Simulation summary

Formula & Symmetry & Case & observed & Method & Remark & Result \\
\hline
Sn$_{4}$TeS$_{3}$Se$_{4}$ & P3m1, No. 156 & free-standing 2D crystal, 1 layer & - & HSE06@PBE & - & theoretical lowest direct band-gap energy E$_{dir}$ 1.379 eV \\
Ta$_{3}$ZrC$_{4}$ & P2$_{1}$/m, No. 11 & (010) facet, 8.0 Å film & - & MACE-MPA-0 (machine-learned potential) & - & γ$_{surf}$ 2.87 J/m^2 \\
Si$_{3}$Ge & P$\bar{4}$m2, No. 115 & - & - & PET-OMAD-S (machine-learned potential) & - & G$_{VRH}$ 48.14 GPa; aggregate Young's modulus Y (VRH) 120.8 GPa; ΔH$_{mix}$ from the Fd$\bar{3}$m end members Si and Ge 7.324 meV per atom; Hill-averaged Poisson ratio 0.255; polycrystalline longitudinal elastic wave velocity v$_{l}$ 6.804 km/s; transverse wave speed c$_{T}$ in a polycrystalline solid 3.902 km/s \\
Ni & Fm-3m & (001) surface, 8.7 Å film & - & DFT-PBEsol & - & avg. NN distance r$_{NN}$ 2.414 angstrom; slab thickness d between the centres of the outermost atoms 6.829 angstrom; shortest nearest-neighbor distance 2.405 angstrom \\
Sn$_{2}$GeSeTe$_{2}$ & P2$_{1}$/m, No. 11 & (010) facet, 4.3 Å film & - & PW91 & - & IP 4.60 eV \\
Zr$_{2}$HfS$_{6}$ & P$\bar{3}$m1, No. 164 & (0001) facet, 8.7 Å film & - & DFT (r2SCAN) & - & γ$_{surf}$ 0.68 J/m^2 \\
Ga$_{3}$InO$_{6}$ & Cm, No. 8 & P$_\text{O}$ center (site 6 of 6), 1 in 18 & - & optB88-vdW & doubtful: it includes the strain energy of another functional's geometry & energy of substitution 5.20 eV \\
CrB-type calcium monosilicide & - & - & - & DFT (r2SCAN) & - & electronic DOS in a window of about ±0.2 eV centered on the Fermi energy 0.382 states/eV per atom \\
WC-type niobium mononitride & - & (11$\bar{2}$0) facet, 8.9 Å film & NbN (phase not stated): work function = 3.92 eV & DFT-PBE & - & WF 4.07 eV \\
yttrium orthoniobate (YNbO$_{4}$) & P2$_{1}$, No. 4 & v$_\text{Nb}$[0] center, 24-atom cell & - & revPBE & - & theoretical HOMO-LUMO energy gap ΔE$_{HL}$ 1.229 eV \\
AlGa$_{2}$AsSb$_{2}$ & P3m1, No. 156 & - & - & SevenNet-l3i5 (machine-learned potential) & - & compression modulus 42 GPa \\
Cd$_{2}$SSe & P$\bar{4}$m2, No. 115 & - & - & PBE0 & - & theoretical band gap E$_{g}$ 2.31 eV \\
MoHf$_{3}$C$_{4}$ & R$\bar{3}$m, No. 166 & - & - & r2SCAN+rVV10 & - & electronic DOS in a window of about ±0.4 eV centered on the Fermi energy 0.205 states/eV per atom \\
InGaAsBi & R3m, No. 160 & v$_\text{Bi}$[0] center, 28-atom cell, from the pure elements & - & PW91 & doubtful: it includes the strain energy of another functional's geometry & defect formation enthalpy ΔH$_{f}$ 1.89 eV \\
AgNaH$_{2}$O$_{2}$ & C2, No. 5 & - & - & DFT-PBE & - & theoretical band gap E$_{g}$ 0.00 eV \\
In6NP5 & P2 & neutral P vacancy (site 1 of 3), 24-atom cell, from the pure elements & - & AM05 & doubtful: it includes the strain energy of another functional's geometry & defect formation enthalpy ΔH$_{f}$ 2.28 eV \\
AgAu & P$\bar{6}$m2, No. 187 & (11$\bar{2}$0) facet, 8.7 Å film & - & PBEsol+D3(BJ) & - & WF 4.68 eV \\
bronze-phase titania & - & (100) facet, 11.5 Å film & TiO2 (phase not stated): electron affinity = 4 eV & hybrid DFT (HSE06) & - & electron affinity 4.07 eV \\
Heusler Co$_{2}$FeSi & - & (110) facet, 5.9 Å film & - & CHGNet 0.3.0 (machine-learned potential) & - & γ$_{surf}$ 1.10 J/m^2 \\
In3P2As & Cm & - & - & DFT-PBEsol & doubtful: the gap is so narrow that the bands may be inverted & average electron effective mass 0.03 mₑ \\
Mg3SSeTe & No. 156 & (11-20) surface plane, 10.6 Å thin film & - & PET-OMat-S (machine-learned potential) & - & γ$_{surf}$ 0.34 J/m^2 \\
NaK$_{2}$Cl$_{3}$ & P$\bar{3}$m1, No. 164 & Se$_\text{Cl}$ center (next to 6 K), 1 in 12 & - & DFT (LDA) & - & net spin magnetic moment per cell 1 μ_B; largest local spin magnetic moment μ$_{spin}$ 0.903 μ_B \\
PtSnS$_{2}$SeTe & Pm, No. 6 & free-standing 2D crystal, 1 layer & - & PBE+D3(BJ) & - & cleavage energy 0.46 J/m^2 \\
TiZrBa$_{2}$O$_{6}$ & Fm$\bar{3}$m, No. 225 & - & - & DFT (LDA) & - & orientationally averaged electronic relative permittivity ε$_{r}$,∞ 5.689; orientationally averaged refractive index in the long-wavelength limit 2.385; birefringence n$_{∥}$ − n$_{⊥}$ relative to the optic axis 0.000 \\